crystal  case  theory  remark  distance from Si to Sb (the 4th nearest Sb among the neighbors of Si and of its starting site) [Å]  stretching force constant between Si and Sb (the 4th nearest Sb among the neighbors of Si and of its starting site) [eV/Å²]
B3 aluminum antimonide  substitutional silicon impurity at the aluminum site, q = -1, off-site relaxation to a geometry resembling Si_i + neighboring vacancy  DFT-PBEsol  from a small supercell, whose images affect the defect strongly  4.03  0.2